First-principles data

At the r²SCAN+rVV10 level, MgCdZn2S4 (I-42m) shows an interband spacing to the next-higher band at the electron band edge of 1.22 eV, a minimum VB1–VB2 splitting over states near the VBM of 0.00 eV, a mh* along the lightest direction of 0.96 m_e, a largest principal effective mass of holes of 1.03 m_e, a splitting between the spin-up and spin-down valence band maxima of 0.00 eV and an energy separation between the highest and second-highest valence bands at the VBM k-point of 0.00 eV. According to hybrid DFT (HSE06), chalcopyrite AgGaS2 (I-42d) has a computed band gap of 2.29 eV. Experimentally, it has a band gap of 2.62 eV (298 K). At the r²SCAN+rVV10 level, the (312) surface of Cd₅OS₄ (I4̄) shows a surface energy σ of 0.64 J m-2. According to hybrid DFT (HSE06), weberite-type TaY₃O₇ (C222₁) has a computed direct band gap of 5.43 eV and a computed Eg^SOC of 5.13 eV. At the r²SCAN+rVV10 level, Cd₃Pd(H₂PO₃)₈·4H₂O (P1) shows a bulk modulus B of 38 GPa. According to r²SCAN+rVV10, ZnKAs (P6₃/mmc) has a bulk modulus B of 38 GPa. According to DFT (r2SCAN), IrRu₅ (P6̄2m) has a shear modulus G of 207 GPa and an E of 519 GPa. According to B3LYP, AlBi₈Lu₇O₃₂ (C2) has a formation energy of -2.01 eV per atom.